First-principles data

[hybrid DFT (HSE06)] hexagonal boron nitride, complex of an Al atom occupying a B lattice site and an Al atom occupying a B lattice site, at the measured lattice, charge +1, spin 1/2, about C2 symmetry, nucleus: B with 3 N at 1.43 to 1.45 Å, 3.7 Å from the atom with the most spin, mean of 2 alike: ¹¹B quadrupolar coupling constant CQ = 3.75 MHz, quadrupole asymmetry parameter = 0.02, atomic spin population (Voronoi partitioning) = 0.001 electrons